## GaS2 (gallium sulfide) [P-1, No. 2]
HSE06+D3(BJ) results
calculated largest gap near EF: 2.160 eV
calculated energy of the lowest unoccupied state relative to the highest occupied state: 2.160 eV

## Sc2Hf3N4 [P-3m1], (10-10) surface, 11.0 Å film
PET-MAD-S 1.6 (machine-learned potential) results
surface energy: 2.8 J m-2

## MnC2O6 [R-3, No. 148], 2D slab, 4-layer
r²SCAN+rVV10 results
remark: doubtful: the result may have an error that comes from the set-up or the analysis
conduction-band effective mass: 5.47 m₀

## Mg-Cu-Sn compound MgCu9Sn2 [R-3m, No. 166]
SevenNet-0 (machine-learned potential) results
modulus of rigidity (Hill average): 18.30 GPa
Young's modulus (Voigt–Reuss–Hill average): 51.78 GPa
single-crystal elastic constant C11: 139.9 GPa
single-crystal elastic constant C12: 94.16 GPa
single-crystal elastic constant C13: 79.72 GPa
single-crystal elastic constant C33: 128.9 GPa

## BiAgSF2(100) surface [Cmcm, No. 63], film thickness 5.7 Å
HSE06 results
ionisation energy: 7.2 eV

## Co-Cu compound Co5Cu2 [R-3m, No. 166]
LDA results
average DOS within approximately ±0.2 eV of the Fermi level: 1.001 states/eV per atom
spin polarisation of the electronic states near the Fermi level: -64.61 %
maximum spin magnetic moment on a single atom: 1.575 μB

## Hf5Te4 (hafnium telluride) [I4/m, No. 87]
PBEsol results
average DOS within approximately ±0.2 eV of the Fermi level: 0.550 states/eV per atom

## Ta-Mn-Fe-Al compound Ta3Mn7FeAl [P3m1, No. 156], neutral vacancy on the Ta sublattice (next to 3 Al, 3 Fe, 9 Mn and 1 Ta), simulation box of 36 atoms
PBEsol results
average DOS within approximately ±0.4 eV of the Fermi level: 1.203 states/eV per atom
spin polarisation of the electronic states near the Fermi level: 1.16 %
total spin magnetic moment of the cell: 3.424 μB
maximum spin magnetic moment on a single atom: 0.701 μB

## ZnSb2 (zinc antimonide) [P4_32_12, No. 96], (001) face, film thickness 10.5 Å
HSE12s results
conduction band minimum below the vacuum level: 3.5 eV

## ThSi2-type YSi2(110) surface [I4_1/amd, No. 141], film thickness 13.8 Å
HISS results
average DOS within approximately ±0.2 eV of the Fermi level: 0.358 states/eV per atom

## MnRu2As [Fm-3m], neutral Ru-on-Mn antisite, 32-atom cell
r2SCAN results
average DOS within approximately ±0.4 eV of the Fermi level: 0.553 states/eV per atom
spin polarisation of the electronic states near the Fermi level: 76.34 %
total spin magnetic moment of the cell: 28.82 μB
maximum spin magnetic moment on a single atom: 3.718 μB

## Ba4La3YTe8 [R-3m], neutral La interstitial, 32-atom cell
r2SCAN results
average DOS within approximately ±0.4 eV of the Fermi level: 0.548 states/eV per atom

## YPd2Si [P63/mmc], neutral Si vacancy, 32-atom cell, from the pure elements
PBEsol results
energy of formation: 2.7 eV

## Cu2SnCl6 (copper tin chloride) [R3, No. 146], 2D slab, 4-layer
LDA results
conduction-band effective mass: 0.35 m₀

## L21 AlCu2Ti, Ni dopant on an Al site, site fraction 1/8
r2SCAN results
average DOS within approximately ±0.4 eV of the Fermi level: 0.389 states/eV per atom

## Ag3As2O8 [P-1, No. 2]
PBEsol+D3(BJ) results
average DOS within approximately ±0.4 eV of the Fermi level: 0.334 states/eV per atom

## Rb2AgCrCl6 (rubidium silver chromium chloride) [Fm-3m, No. 225], neutral Ag on the Cr site, simulation box of 40 atoms
HSE06 results
maximum spin magnetic moment on a single atom: 2.900 μB

## scheelite-type VLuO4
HSE06 results
formation energy from the elements: -3.1 eV/atom

## chalcopyrite ZnSiN2, Al dopant on a Zn site, site fraction 1/8
LDA results
calculated largest gap near EF: 3.079 eV
calculated energy of the lowest unoccupied state relative to the highest occupied state: 0.000 eV

## MgIn2HfO6 (magnesium indium hafnium oxide) [R3, No. 146], Ga dopant on an In site (site 1 of 2), site fraction 1/8
AM05 results
calculated largest gap near EF: 2.743 eV
calculated energy of the lowest unoccupied state relative to the highest occupied state: 2.743 eV

## Na2TlAs (sodium thallium arsenide) [P2_1/m, No. 11], (010) face, film thickness 9.1 Å
PET-OMat-S (machine-learned potential) results
surface energy: 0.3 J m-2

## CaV2O6 (calcium vanadium oxide) [C2/m, No. 12], W dopant on a vanadium site, site fraction 1/6
WC results
calculated largest gap near EF: 2.824 eV
calculated energy of the lowest unoccupied state relative to the highest occupied state: 0.000 eV

## ScAlV2O8 (scandium aluminum vanadium oxide) [I-4m2, No. 119]
TM results
formation energy from the elements: -2.7 eV/atom

## YMoN3 (yttrium molybdenum nitride) [C2/c, No. 15], (001) face, film thickness 11.5 Å
r²SCAN+rVV10+SOC results
remark: doubtful: it includes the strain energy of another functional's geometry
surface energy: 1.8 J m-2